compound; case; functional; result
monolayer MoS2 decorated with Cl at 2.9 per nm²; recoil ejection of Cl from the surface, outermost Cl atom with 1 Cl-Mo bond to the surface, 3.439 eV recoil along the outward surface normal, 1.40 nm² cell, 0 K, single trajectory; r²SCAN molecular dynamics; "mag. moment on the Cl (atomic spheres, 14 fs) 0.02 μ_B; mag. moment on the Cl (atomic spheres, 27.08 fs) 0.11 μ_B; mag. moment on the Cl (atomic spheres, 47.06 fs) 0.27 μ_B; mag. moment on the Cl (atomic spheres, 71.87 fs) 0.42 μ_B"
initially clean Cu(111) surface with Cl at a coverage of 18.2 × 10¹⁴ cm⁻²; recoil ejection of Cl from the surface, outermost surface Cl, 2-fold coordinated to Cu, one run after a 4.337 eV kick straight out along the normal, lateral cell area 0.66 nm², 0 K; r²SCAN molecular dynamics; "mag. moment on the Cl (atomic spheres, 10.64 fs) 0.00 μ_B; mag. moment on the Cl (atomic spheres, 23.57 fs) 0.00 μ_B; mag. moment on the Cl (atomic spheres, 39.36 fs) 0.00 μ_B; mag. moment on the Cl (atomic spheres, 58.95 fs) 0.31 μ_B; mag. moment on the Cl (atomic spheres, 78.18 fs) 0.40 μ_B"